Crystal & Case & Functional & (0/-) thermodynamic transition level above the valence band edge [eV] & (0/-) thermodynamic transition level below the conduction band edge [eV] & (-/2-) thermodynamic transition level above the valence band edge [eV] & (-/2-) thermodynamic transition level below the conduction band edge [eV] \\
\hline
sulvanite NbCu3S4 & Cu-on-Nb antisite (Cu_Nb) & HSE06 & 0.78 & 1.85 & 1.99 & 0.64 \\